First-principles data

1. GaLaOSe₂ [P4/nmm]: PBEsol hole mass (harmonic mean over directions) 0.427 m_e
2. Cr2FeGaN [P4/mmm]: r2SCAN (remark: doubtful) bulk modulus 100 GPa